First-principles data

Compound	Space group	Method	Remark	Result
orthorhombic Ti3TaC3	Cmcm	MACE-MPA-0 (machine-learned potential)	-	frequency of the lowest Γ-point optical mode (negative values denote imaginary frequencies) 113.9 cm⁻¹
VCu8	I4/mmm	HISS	not the ground state	calculated electronic band gap 0.0 eV
NbSn4	I-42m	PET-OMat-S (machine-learned potential)	-	volume 26 A^3/atom
trigonal Mn4FeAl2O	P-3m1	PBEsol	-	enthalpy of formation -0.3 eV per atom